Crystal & Functional & Valence offset (film less substrate) [eV] & Conduction offset (film less substrate) [eV] \\
\hline
Fm$\bar{3}$m Mg$_2$Sn(110)/Pm$\bar{3}$m BaSnO$_3$(110) junction, coincidence cell 2 & r2SCAN+rVV10 with HSE06 band edges & 3.64 & 1.10 \\